Calculated properties

Q: What does r2SCAN+U with independent particles and r2SCAN+U's gap, where absorption reaches 1 per μm give for FeVO3 in R32 (remark: by direct transitions alone, 0.22 eV above the indirect gap)?
A: The E(α = 1 μm⁻¹) is 0.52 eV.

Q: What does r2SCAN+D4 with independent particles and HSE06's gap, where absorption reaches 1 per μm give for GeS in Cmcm, orthorhombic (remark: by direct transitions alone, 0.26 eV above the indirect gap)?
A: The E(α = 1 μm⁻¹) is 1.16 eV.

Task: estimate the an independent-particle absorption spectrum (r2SCAN, shifted to HSE06's gap) result for YSb<sub>3</sub>Te<sub>7</sub>Se<sub>2</sub> in C222<sub>1</sub>, orthorhombic (remark: by direct transitions alone, 0.19 eV above the indirect gap).
Answer: E(α = 1 μm⁻¹) 1.27 eV